DFT results

rVV10 predicts that C₉H₁₀As₂ (space group P2₁) has a lowest zone-center optical phonon frequency (negative if imaginary) of 21.73 cm-1.
HSE06 predicts that CsErS₂ (space group R-3m) has a total magnetic moment per atom of 0.75 μB per atom.